First-principles data

According to r²SCAN with half a core hole, an O atom (neighbours Ga at 1.83 Å (which has 4 O), Zn at 1.93 Å (4 O), In at 2.10 Å (5 O)) in a-InGaZnO4 obtained at a quenching rate of 270 K ps⁻¹ (melt-quench model no. 1, without defects, 1 eV smearing, energy calibration from the experimental ZnO peak position) (remark: such values missed their lab check; a learned potential made the glass) has an onset of the O K-edge absorption (where the cross-section reaches 0.25 Mb) of 531.80 eV, a centroid of the O K-edge absorption (over 528 to 548 eV) of 538.75 eV, a peak energy of the O K-edge absorption (1st of 2 peaks) of 534.9 eV and a peak energy of the O K-edge absorption (2nd of 2 peaks) of 538.6 eV. At the r²SCAN with half a core hole level, an O atom (neighbours Ga at 1.95 Å (which has 4 O), Zn at 2.09 Å (4 O), In at 2.13 Å (5 O), In at 2.28 Å (6 O); 2.47 Å from the defect) at an O vacancy (charge +2; the missing O was bonded to 3 In; nearest metals In at 2.2 Å, In at 2.9 Å, In at 3.0 Å, Zn at 3.1 Å and Ga at 3.6 Å) in amorphous multicomponent oxide with In, Ga and Zn cations in a mole ratio of 2:1:2 (spectral broadening 1 eV, measured ZnO peak used as the energy calibration standard) (remark: such values missed their lab check; a learned potential made the glass) shows an onset of the O K-edge absorption (where the cross-section reaches 0.25 Mb) of 531.92 eV, a centroid of the O K-edge absorption (over 528 to 548 eV) of 538.50 eV, a peak energy of the O K-edge absorption (1st of 2 peaks) of 535.7 eV and a peak energy of the O K-edge absorption (2nd of 2 peaks) of 537.9 eV. At the r²SCAN with half a core hole level, an O atom (neighbours Zn at 1.89 Å (which has 4 O), Zn at 1.98 Å (4 O), In at 2.08 Å (6 O), In at 2.32 Å (6 O)) in amorphous multicomponent oxide with In, Ga and Zn cations in a mole ratio of 5:1:3 (melt-quench model no. 3, without defects, 1 eV smearing, energy calibration from the experimental ZnO peak position) (remark: such values missed their lab check; a learned potential made the glass) shows an onset of the O K-edge absorption (where the cross-section reaches 0.25 Mb) of 531.62 eV, a centroid of the O K-edge absorption (over 528 to 548 eV) of 538.99 eV, a peak energy of the O K-edge absorption (1st of 4 peaks) of 533.6 eV, a peak energy of the O K-edge absorption (2nd of 4 peaks) of 535.9 eV, a peak energy of the O K-edge absorption (3rd of 4 peaks) of 537.4 eV and a peak energy of the O K-edge absorption (4th of 4 peaks) of 539.7 eV. At the LAK with a full core hole on r²SCAN geometries level, a hydroxyl's O at interstitial H (charge +1) in amorphous multicomponent oxide with In, Ga and Zn cations in a mole ratio of 1:1:2 (remark: such values missed their lab check; a learned potential made the glass; some sites include a lasting rearrangement of the glass) shows an onset of the O K-edge absorption (where the cross-section reaches 0.25 Mb, with 1 eV broadening, calibrated to ZnO's measured peak, mean over the 3 sites where it's bonded to 1 In and 2 Zn) of 533.57 eV, a centroid of the O K-edge absorption (over 528 to 548 eV, with 1 eV broadening, calibrated to ZnO's measured peak, mean over 16 sites) of 539.29 eV, a centroid of the O K-edge absorption (over 528 to 548 eV, with 1 eV broadening, calibrated to ZnO's measured peak, lowest of 16 sites) of 539.02 eV, a centroid of the O K-edge absorption (over 528 to 548 eV, with 1 eV broadening, calibrated to ZnO's measured peak, highest of 16 sites) of 539.69 eV, a scatter (1σ) of the centroid of the O K-edge absorption (over 16 sites) of 0.21 eV and a centroid of the O K-edge absorption (over 528 to 548 eV, with 1 eV broadening, calibrated to ZnO's measured peak, mean over the 3 sites where it's bonded to 1 Ga and 1 Zn) of 539.34 eV. At the r²SCAN with a full core hole level, an O atom (neighbours Zn at 1.89 Å (which has 3 O), Zn at 2.05 Å (5 O), Zn at 2.06 Å (4 O), Zn at 2.15 Å (4 O); 2.86 Å from the defect) at an O vacancy (charge 0; the missing O was bonded to 4 Zn; nearest metals Zn at 1.7 Å, Zn at 1.8 Å, Zn at 2.0 Å, Zn at 2.1 Å and Zn at 2.8 Å) in amorphous multicomponent oxide with In, Ga and Zn cations in a mole ratio of 1:1:4 (spectral broadening 1 eV, measured ZnO peak used as the energy calibration standard) (remark: such values missed their lab check; a learned potential made the glass) shows an onset of the O K-edge absorption (where the cross-section reaches 0.25 Mb) of 531.39 eV, a centroid of the O K-edge absorption (over 528 to 548 eV) of 538.42 eV, a peak energy of the O K-edge absorption (1st of 4 peaks) of 533.2 eV, a peak energy of the O K-edge absorption (2nd of 4 peaks) of 536.3 eV, a peak energy of the O K-edge absorption (3rd of 4 peaks) of 538.4 eV and a peak energy of the O K-edge absorption (4th of 4 peaks) of 544.8 eV. At the r²SCAN with half a core hole level, an O atom (neighbours In at 2.07 Å (which has 5 O), In at 2.18 Å (6 O), In at 2.25 Å (6 O)) in amorphous multicomponent oxide with In, Ga and Zn cations in a mole ratio of 3:1:1 (melt-quench model no. 4, without defects, 1 eV smearing, energy calibration from the experimental ZnO peak position) (remark: such values missed their lab check; a learned potential made the glass) shows an onset of the O K-edge absorption (where the cross-section reaches 0.25 Mb) of 530.55 eV, a centroid of the O K-edge absorption (over 528 to 548 eV) of 537.95 eV, a peak energy of the O K-edge absorption (1st of 2 peaks) of 533.3 eV and a peak energy of the O K-edge absorption (2nd of 2 peaks) of 537.3 eV. According to r²SCAN with a full core hole, an O atom (neighbours Ga at 1.83 Å (which has 4 O), Ga at 1.88 Å (4 O), Ga at 2.01 Å (5 O)) in amorphous Ga2O3 (defect-free, quenched sample 4, 1 eV broadening, energy scale calibrated to ZnO's measured peak) (remark: such values missed their lab check; a learned potential made the glass) has an onset of the O K-edge absorption (where the cross-section reaches 0.25 Mb) of 532.81 eV, a centroid of the O K-edge absorption (over 528 to 548 eV) of 538.65 eV, a peak energy of the O K-edge absorption (1st of 3 peaks) of 534.4 eV, a peak energy of the O K-edge absorption (2nd of 3 peaks) of 538.6 eV and a peak energy of the O K-edge absorption (3rd of 3 peaks) of 541.4 eV.